Calculated properties

| Crystal | Theory | Distance to the nearest Nb atom (at its lowest site) [Å] | Height above the clean surface's outermost atom (at its lowest site) [Å] | Bader charge (at its lowest site) [e] | Magnitude of its Hirshfeld spin moment (at its lowest site) [μB] |
|---|---|---|---|---|---|
| single Pb atom adsorbed on Nb(110) | r²SCAN+rVV10 | 2.92 | 2.38 | -0.23 | 0.00 |